Calculated properties

formula  case  method  remark  result
selenium-doped BAs (F-43m) with a dopant concentration of 5.7×10²⁰ atoms/cm³ (1.56% of the arsenic replaced)  neutral dopants on a regular lattice, r2SCAN cell of the dopant-free crystal, SOC off  r²SCAN  not checked against measurements  EV(doped) − EV(undoped) with the host cores aligned -0.036 eV; valence-band-edge spectral weight after doping 99 %; VBM weight on Se 0.6 %; ΔEC on doping (host-core aligned) -0.061 eV; fraction of spectral weight preserved at the conduction band edge 97 %; Se character at the bottom of the conduction band 3.0 %
cubic SrTiO3 (Pm-3m) containing 1.0×10²¹ cm⁻³ substitutional Cl on O sites (2.08% site fraction)  neutral dopants on a regular lattice, r2SCAN cell of the dopant-free crystal, SOC off  r²SCAN  not checked against measurements; forms that distort the whole host were lower  EV(doped) − EV(undoped) with the host cores aligned -0.051 eV; valence-band-edge spectral weight after doping 96 %; VBM weight on Cl 1.1 %; ΔEC on doping (host-core aligned) 0.059 eV; fraction of spectral weight preserved at the conduction band edge 96 %; Cl character at the bottom of the conduction band 0.2 %
gallium-doped ZnTe (F-43m) with a dopant concentration of 5.6×10²⁰ atoms/cm³ (3.12% of the zinc replaced)  periodic doping, neutral charge state, lattice vectors held at pristine r2SCAN+rVV10 values, SOC off  TASK on r2SCAN geometries  not checked against measurements  EV(doped) − EV(undoped) with the host cores aligned -0.015 eV; valence-band-edge spectral weight after doping 100 %; VBM weight on Ga 0.2 %; VBM spin splitting (minority − majority) 0.013 eV
2H-MoS2 (P63/mmc) with Os on 4.17% of the Mo sites (7.7×10²⁰ cm⁻³)  bulk layered crystal, periodic array of neutral dopants, at the undoped r2SCAN+rVV10 lattice, site symmetry mm2, no spin-orbit coupling  TASK on r2SCAN+rVV10 geometries  not checked against measurements  EV(doped) − EV(undoped) with the host cores aligned -0.076 eV; valence-band-edge spectral weight after doping 87 %; VBM weight on Os 6.9 %; ΔEC on doping (host-core aligned) 0.013 eV; fraction of spectral weight preserved at the conduction band edge 77 %; Os character at the bottom of the conduction band 1.4 %
cubic SrTiO3 (Pm-3m) containing 2.1×10²¹ cm⁻³ substitutional Ge on Ti sites (12.5% site fraction)  neutral dopants on a regular lattice, r2SCAN cell of the dopant-free crystal, SOC off  TASK on r2SCAN geometries  not checked against measurements  EV(doped) − EV(undoped) with the host cores aligned 0.027 eV; valence-band-edge spectral weight after doping 100 %; VBM weight on Ge 0.0 %; ΔEC on doping (host-core aligned) 0.040 eV; fraction of spectral weight preserved at the conduction band edge 64 %; Ge character at the bottom of the conduction band 0.0 %
manganese-doped GaAs (F-43m) with a dopant concentration of 6.9×10²⁰ atoms/cm³ (3.12% of the gallium replaced)  periodic impurity array (q = 0), undoped r2SCAN latt. params., site sym. -43m, w/o SOC  r²SCAN  not checked against measurements  EV(doped) − EV(undoped) with the host cores aligned 0.084 eV; valence-band-edge spectral weight after doping 80 %; VBM weight on Mn 8.2 %; VBM spin splitting (minority − majority) -0.316 eV; ΔEC on doping (host-core aligned) 0.067 eV; fraction of spectral weight preserved at the conduction band edge 92 %
SiGe (F-43m) with 6.25% of the Si atoms replaced by Mg (1.5×10²¹ cm⁻³)  atomically ordered alloy, neutral dopants on a regular lattice, r2SCAN cell of the dopant-free crystal, SOC off  TASK on r2SCAN geometries  not checked against measurements  EV(doped) − EV(undoped) with the host cores aligned 0.425 eV; valence-band-edge spectral weight after doping 77 %; VBM weight on Mg 2.1 %; ΔEC on doping (host-core aligned) 0.154 eV; fraction of spectral weight preserved at the conduction band edge 93 %; Mg character at the bottom of the conduction band 0.6 %